mBEEF run on LaAgTiO4 in P4/nmm, at 6 GPa finished: theoretical band gap = 2.15 eV
PBEsol run on LaAu4Cd3 in P4/mmm, No. 123, fixed LaAu4Al3 cell finished: theoretical band gap = 0.00 eV
LDA run on MgZrBi in P4/nmm, No. 129 finished: theoretical band gap = 0.00 eV
r2SCANh run on ordered Cd0.8Hg0.2Se in I-4, No. 82 finished: theoretical band gap = 1.16 eV
HSE06 run on Mn2FePtNi8 in Cm, No. 8, (100) plane strained biaxially by -0.8% finished: theoretical band gap = 0.00 eV
r2SCAN run on BeCaO2 in I-42d, No. 122, (001) plane strained biaxially by +1% finished: theoretical band gap = 5.28 eV
r2SCAN0 run on CsGeO6Cl in P312, +1.6% uniaxial strain along [11-20], other dimensions held finished: theoretical band gap = 5.14 eV
HSE06 run on NiPbF6 in R-3, No. 148 finished: theoretical band gap = 3.37 eV
r2SCAN0 run on ordered Ba1.5Ca0.5HfO4 in P-3m1, No. 164 finished: theoretical band gap = 6.31 eV
HSE06 run on Sn2Pb3Se2Te3 in R-3m, No. 166 finished: theoretical band gap = 0.47 eV
MS2 run on CdSiF6 in R-3, No. 148 finished: theoretical band gap = 5.47 eV
HSE06 run on Ag3Te6BrCl2 in P1, No. 1 finished: theoretical band gap = 0.00 eV
r2SCAN run on Au2Al2C3 in R3m, No. 160, at a pressure of 4.5 GPa finished: theoretical band gap = 0.00 eV
B3LYP run on CdIn2Se4 in P-42m finished: theoretical band gap = 1.87 eV [experimental value: band gap 1.55 eV (α, indirect, photoconductivity)]
HSE06+D3 run on C3I3N3 in R-3c, No. 167, at a pressure of 4.5 GPa finished: theoretical band gap = 3.11 eV
WC run on V6C3P in R3, No. 146 finished: theoretical band gap = 0.00 eV
r2SCAN+rVV10 run on PdTa2Te5Se in Cm, No. 8 finished: theoretical band gap = 0.00 eV
HSE06+D3(BJ) run on InTe2 in Cmcm, No. 63 finished: theoretical band gap = 0.00 eV
HSE06 run on Ag2UO4 in Cmmm, No. 65 finished: theoretical band gap = 2.43 eV
r2SCAN+rVV10 run on FeSbO4 in I41md, -2.4% biaxial strain in the (001) plane finished: theoretical band gap = 1.05 eV
r2SCAN run on Ti3MnPt12 in Im-3m, No. 229, fixed MnCr3Pt12 cell finished: theoretical band gap = 0.00 eV
MS-B86bl run on ordered Ta0.5Nb0.5N in P-3m1, No. 164, (11-20) plane strained biaxially by +0.75% finished: theoretical band gap = 0.00 eV
LDA run on In2ZnSnSe4 in I-42m, No. 121 finished: theoretical band gap = 0.00 eV
evGW0@r2SCAN run on ordered Mg0.2Hg0.4Zn0.4Se in I-4m2, No. 119 finished: theoretical band gap = 1.43 eV